First-principles data

LaLu2Ga2 (I4/mmm) was studied in PET-OMat-S (machine-learned potential) (remark: without LO-TO splitting), where its top zone-centre optical mode equals 207 cm-1.
Na$_2$MgZnSTe$_2$ (Cm) was studied in PET-OMAD-S (machine-learned potential) (remark: without LO-TO splitting), where its top zone-centre optical mode equals 373 cm-1.
Within GFN1-xTB (tight binding), ordered AlAs$_{0.8}$Sb$_{0.2}$ (I$\bar{4}$m2) (remark: without LO-TO splitting) is found to have a top zone-centre optical mode of 387 cm-1.
Within PET-OMat-S (machine-learned potential), kotulskite (PdTe) (P6$_3$/mmc) (-1.5% axial strain in the [0001] direction) (remark: without LO-TO splitting) is found to have a top zone-centre optical mode of 185 cm-1.